First-principles data

trigonal La3P2I (space group #164) / r2SCAN+rVV10 / net magnetic moment: 0.00 μB/atom